Computed values

| formula | symmetry | case | method | result |
|---|---|---|---|---|
| Ca3Sc2Os | P4/mmm | - | HSE06 | DOS near E_F (about ±0.2 eV) 0.660 states/eV per atom |
| Sc2SeTe2 | R-3m | +0.75% shear strain between [1-100] and [11-20] | OFR2 | calculated minimum direct band gap 1.159 eV |